Calculated properties

[r2SCAN] Sc3RuIr2In3 in P-62m: heat of formation = -0.66 eV/atom